Calculated properties

HISS run on Fe2Co3Pd3 (P3m1) finished: DOS near E_F (about ±0.2 eV) = 0.280 states/eV per atom, near-E_F spin polarization = -29.77 %, maximum site-projected spin moment = 3.486 μB
rVV10 run on Nb2C (diniobium carbide) (P-3m1), substitutional Au on the Nb site (Au_{Nb}), sublattice concentration 1/18 (remark: doubtful: it includes the strain energy of another functional's geometry) finished: energy of substitution = 2.45 eV
PBEsol run on FeNi3P2 (C2/c), (001) face, 10.3 Å thick film finished: computed E_gap = 0.00 eV
v2-sregTM run on Pt3In2 (P63/mmc), Rh substituting for Pt, 1 in 24 finished: DOS near E_F (about ±0.4 eV) = 0.289 states/eV per atom
HISS run on MgTaRuCo (F-43m), Ni substituting for Co, 1 in 8 finished: DOS near E_F (about ±0.4 eV) = 0.185 states/eV per atom
MACE-MPA-0 (machine-learned potential) run on In4NAs3 (P21), neutral vacant In site (Va_{In}) (site 2 of 4), 32-atom host supercell, chemical potentials taken from the elemental phases finished: E_f = 1.22 eV
HSE06 run on YInSe3 (P21/m), (010) face, 8.3 Å thick film finished: surface energy σ = 0.41 J m⁻²
LDA run on rock-salt scandium arsenide, (001) face, 10.8 Å thick film finished: DOS near E_F (about ±0.2 eV) = 0.128 states/eV per atom
vdW-DF-cx run on Zn8SSe7 (R3m), neutral S-on-Se antisite (site 7 of 7), 48-atom cell, from the pure elements (remark: doubtful: it includes the strain energy of another functional's geometry) finished: E_f = -0.44 eV
r2SCAN run on Fe3Pt4Ni2 (C2/m), (001) face, 7.6 Å thick film finished: surface energy σ = 2.13 J m⁻²
HSE06 run on Ba3Al2GeSi (Imm2), (100) surface, 10.7 Å film finished: electron work function = 3.00 eV
PBEsol+DMFT run on L12 titanium trialuminide (Pm-3m) finished: largest local d moment surviving at long times in the paramagnet = 0.177 μB, maximum instantaneous local moment of a d shell = 1.656 μB